Calculations on tetragonal ZnLiRbS2 (I-4m2) with DFT (r2SCAN) yield a single-crystal elastic constant C33 of 53.19 GPa, a single-crystal elastic constant C44 of 15.79 GPa, an isotropic Poisson ratio (VRH) of 0.235, a longitudinal wave speed c_L in a polycrystal of 4.289 km s⁻¹, a polycrystalline transverse sound velocity of 2.525 km s⁻¹ and an elastic Debye temperature θ_D of 299.2 K.

Calculations on trigonal AgRbSiCl6 (P312) with DFT (r2SCAN) yield a single-crystal elastic constant C33 of 16.16 GPa, a single-crystal elastic constant C44 of 7.40 GPa, an isotropic Poisson ratio (VRH) of 0.367, a longitudinal wave speed c_L in a polycrystal of 2.903 km s⁻¹, a polycrystalline transverse sound velocity of 1.329 km s⁻¹ and an elastic Debye temperature θ_D of 144.4 K.

With DFT (PBEsol), we obtain for tetragonal GaAlCo2Fe2Ti2 (P-4m2) (using the Ti2Fe2Ir2AlGa cell parameters) a single-crystal elastic constant C33 of 263.8 GPa, a single-crystal elastic constant C44 of 97.44 GPa, an isotropic Poisson ratio (VRH) of 0.207, a longitudinal wave speed c_L in a polycrystal of 6.249 km s⁻¹, a polycrystalline transverse sound velocity of 3.798 km s⁻¹ and an elastic Debye temperature θ_D of 531.5 K.

With DFT (PBEsol), we obtain for tetragonal TiNbN (P4/nmm) a single-crystal elastic constant C33 of 267.6 GPa, a single-crystal elastic constant C44 of 68.87 GPa, an isotropic Poisson ratio (VRH) of 0.303, a longitudinal wave speed c_L in a polycrystal of 7.133 km s⁻¹, a polycrystalline transverse sound velocity of 3.789 km s⁻¹ and an elastic Debye temperature θ_D of 540.1 K.

Calculations on tetragonal GaInPu2 (P4/mmm) with DFT (PBEsol) yield a single-crystal elastic constant C33 of 135.7 GPa, a single-crystal elastic constant C44 of 71.96 GPa, a maximum local spin moment of 5.061 Bohr magnetons, an isotropic Poisson ratio (VRH) of 0.261, a longitudinal wave speed c_L in a polycrystal of 3.051 km s⁻¹ and a polycrystalline transverse sound velocity of 1.736 km s⁻¹.

With DFT (PBEsol), we obtain for tetragonal CoMgGe (P4/nmm) a single-crystal elastic constant C33 of 165.9 GPa, a single-crystal elastic constant C44 of 39.10 GPa, an isotropic Poisson ratio (VRH) of 0.281, a longitudinal wave speed c_L in a polycrystal of 5.437 km s⁻¹, a polycrystalline transverse sound velocity of 2.998 km s⁻¹ and an elastic Debye temperature θ_D of 402.9 K.

Calculations on tetragonal W3Si2 (P4/mbm) with hybrid DFT (HSE06) yield a single-crystal elastic constant C33 of 370.3 GPa, a single-crystal elastic constant C44 of 175.5 GPa, an isotropic Poisson ratio (VRH) of 0.337, a longitudinal wave speed c_L in a polycrystal of 5.393 km s⁻¹, a polycrystalline transverse sound velocity of 2.677 km s⁻¹ and an elastic Debye temperature θ_D of 369.5 K.

With DFT (PBEsol), we obtain for trigonal Al2LaSi2 (P-3m1) a single-crystal elastic constant C33 of 133.7 GPa, a single-crystal elastic constant C44 of 48.87 GPa, an isotropic Poisson ratio (VRH) of 0.281, a longitudinal wave speed c_L in a polycrystal of 5.834 km s⁻¹, a polycrystalline transverse sound velocity of 3.220 km s⁻¹ and an elastic Debye temperature θ_D of 385.2 K.

Calculations on tetragonal Nb2CuSb3 (P-4m2) with HSE12 yield a single-crystal elastic constant C33 of 260.3 GPa, a single-crystal elastic constant C44 of 92.42 GPa, an isotropic Poisson ratio (VRH) of 0.243, a longitudinal wave speed c_L in a polycrystal of 5.349 km s⁻¹, a polycrystalline transverse sound velocity of 3.116 km s⁻¹ and an elastic Debye temperature θ_D of 382.5 K.

With DFT (r2SCAN), we obtain for tetragonal ZnSc2LaN (P4/mmm) a single-crystal elastic constant C33 of 186.0 GPa, a single-crystal elastic constant C44 of 46.32 GPa, an isotropic Poisson ratio (VRH) of 0.254, a longitudinal wave speed c_L in a polycrystal of 5.541 km s⁻¹, a polycrystalline transverse sound velocity of 3.180 km s⁻¹ and an elastic Debye temperature θ_D of 386.6 K.

With DFT (PBEsol), we obtain for tetragonal ZnCuSrGe2 (I-4m2) a single-crystal elastic constant C33 of 134.0 GPa, a single-crystal elastic constant C44 of 47.63 GPa, an isotropic Poisson ratio (VRH) of 0.244, a longitudinal wave speed c_L in a polycrystal of 4.569 km s⁻¹, a polycrystalline transverse sound velocity of 2.660 km s⁻¹ and an elastic Debye temperature θ_D of 331.1 K.

Calculations on rhombohedral InAlCu2O4 (R-3m) (using the Cu2InGaO4 cell parameters) with DFT (r2SCAN) yield a single-crystal elastic constant C33 of 408.2 GPa, a single-crystal elastic constant C44 of 30.63 GPa, an isotropic Poisson ratio (VRH) of 0.336, a longitudinal wave speed c_L in a polycrystal of 5.952 km s⁻¹, a polycrystalline transverse sound velocity of 2.957 km s⁻¹ and an elastic Debye temperature θ_D of 428.4 K.

With hybrid DFT (HSE06), we obtain for hexagonal AcCsSe2 (P6_3/mmc) (using the CsAcTe2 cell parameters) a single-crystal elastic constant C33 of 24.62 GPa, a single-crystal elastic constant C44 of 4.14 GPa, an isotropic Poisson ratio (VRH) of 0.195, a longitudinal wave speed c_L in a polycrystal of 2.265 km s⁻¹, a polycrystalline transverse sound velocity of 1.394 km s⁻¹ and an elastic Debye temperature θ_D of 127.5 K.

Calculations on tetragonal PdCeAs2 (P4/nmm) with DFT (r2SCAN) yield a single-crystal elastic constant C33 of 152.9 GPa, a single-crystal elastic constant C44 of 44.77 GPa, an isotropic Poisson ratio (VRH) of 0.306, a longitudinal wave speed c_L in a polycrystal of 4.469 km s⁻¹, a polycrystalline transverse sound velocity of 2.364 km s⁻¹ and an elastic Debye temperature θ_D of 289.7 K.

With hybrid DFT (HSE06), we obtain for KHCl2 (R-3m) (on the lattice of KHBr2) a single-crystal elastic constant C33 of 14.63 GPa, a single-crystal elastic constant C44 of 2.14 GPa, an isotropic Poisson ratio (VRH) of 0.199, a longitudinal wave speed c_L in a polycrystal of 2.425 km s⁻¹, a polycrystalline transverse sound velocity of 1.486 km s⁻¹ and an elastic Debye temperature θ_D of 146.0 K.

With DFT (PBEsol), we obtain for hexagonal Ga2PbNi2 (P6_3/mmc) (using the Pt2PbGa2 cell parameters) a single-crystal elastic constant C33 of 61.26 GPa, a single-crystal elastic constant C44 of 36.98 GPa, an isotropic Poisson ratio (VRH) of 0.248, a longitudinal wave speed c_L in a polycrystal of 2.969 km s⁻¹, a polycrystalline transverse sound velocity of 1.718 km s⁻¹ and an elastic Debye temperature θ_D of 212.2 K.

Calculations on NbTaGe (I4/mmm) with DFT (r2SCAN) yield a single-crystal elastic constant C33 of 371.5 GPa, a single-crystal elastic constant C44 of 44.75 GPa and an isotropic Poisson ratio (VRH) of 0.362.

Calculations on tetragonal LiAu8 (I4/mmm) (using the Pt8Li cell parameters) with DFT (r2SCAN) yield a single-crystal elastic constant C33 of 317.9 GPa, a single-crystal elastic constant C44 of 72.43 GPa, an isotropic Poisson ratio (VRH) of 0.418, a longitudinal wave speed c_L in a polycrystal of 4.230 km s⁻¹, a polycrystalline transverse sound velocity of 1.589 km s⁻¹ and an elastic Debye temperature θ_D of 218.6 K.

Calculations on trigonal Pt2HfSe5Te (P3m1) with r2SCAN+rVV10 yield a single-crystal elastic constant C33 of 27.32 GPa, a single-crystal elastic constant C44 of 17.49 GPa and an isotropic Poisson ratio (VRH) of 0.225.

With vdW-DF2, we obtain for rhombohedral cobalt(III) chloride (CoCl3) (R-3) a single-crystal elastic constant C33 of 29.72 GPa, a single-crystal elastic constant C44 of 4.99 GPa and an isotropic Poisson ratio (VRH) of 0.281.

With DFT (r2SCAN), we obtain for tetragonal Al5NbW2 (I4/mmm) a single-crystal elastic constant C33 of 260.8 GPa, a single-crystal elastic constant C44 of 104.8 GPa and an isotropic Poisson ratio (VRH) of 0.326.

Calculations on tetragonal BiSnAg (I4mm) with rVV10 yield a single-crystal elastic constant C33 of 52.49 GPa, a single-crystal elastic constant C44 of 2.24 GPa and an isotropic Poisson ratio (VRH) of 0.451.

With DFT (PBEsol), we obtain for tetragonal NiIr8 (I4/mmm) a single-crystal elastic constant C33 of 594.7 GPa, a single-crystal elastic constant C44 of 243.4 GPa, an isotropic Poisson ratio (VRH) of 0.260, a longitudinal wave speed c_L in a polycrystal of 5.487 km s⁻¹, a polycrystalline transverse sound velocity of 3.127 km s⁻¹ and an elastic Debye temperature θ_D of 432.2 K.

Calculations on Sc4FeZn3 (P4/mmm) with DFT (r2SCAN) yield a single-crystal elastic constant C33 of 122.6 GPa, a single-crystal elastic constant C44 of 70.46 GPa, an isotropic Poisson ratio (VRH) of 0.257, a longitudinal wave speed c_L in a polycrystal of 5.613 km s⁻¹, a polycrystalline transverse sound velocity of 3.211 km s⁻¹ and an elastic Debye temperature θ_D of 408.6 K.